DFT results

ωB97M-V/SMD//B3LYP-D4 run on HF2⁻-mediated Si–O bond scission in aqueous Si(OH)3-OTi(OH)3 (a molecular model of titanium silicate), extra explicit waters: 3, etchant: 1 M, mechanism: associative (remark: this method missed its lab check; the metal has fewer neighbors than in many solids, so may react far more easily than its film; the metal may hold too few waters; forms with a further bridge, which can be much lower, were left out) finished: effective activation Gibbs energy at 25 °C (maximum rise above the lowest preceding minimum, reactants included) = 49.4 kJ mol⁻¹, log10 of the per-bond transition state theory rate in s⁻¹ at 25 °C in 1 M etchant = 4.1
B2GP-PLYP-D3(BJ)//ωB97X-D3(BJ) run on gas-phase EI fragmentation pathway GeCl2I + e⁻ → GeClI + Cl⁺ + 2e⁻ (remark: not checked against measurements) finished: thermochemical threshold Eth(0 K) = 14.96 eV
r2SCAN-D4/SMD//B3LYP-D4 run on solution-phase reaction CH3C(O)OOH + Ge(OH)(GeH3)(SiH3)2 → CH3COOH + Ge(OH)(SiH3)2(OGeH3) (solvent: water), 1 mol dm⁻³ in pure water, undissociated forms, no explicit solvent (remark: checked against only a few measurements) finished: reaction Gibbs energy ΔrG at 25 °C = -347.2 kJ mol⁻¹
HISS + transition-state theory with a kT/h prefactor run on SiO2 on Si(110), Si dangling bond (backed by three Si, a centre of the Pb family) near the interface, 0.9 Å into the Si from interface 1, total charge 0, reaction: Si• + HCl → Si-Cl + H (remark: one path at one site in one model; the released atom ends up bonded, not free; not checked against measurements) finished: log10 of the ZPE-corrected forward rate constant in s⁻¹ at 125 °C = 10.8, log10 of the ZPE-corrected forward rate constant in s⁻¹ at 400 °C = 11.9, log10(k_reverse [s⁻¹]) at 125 °C, incl. ZPE = -1.7, log10(k_reverse [s⁻¹]) at 400 °C, incl. ZPE = 4.5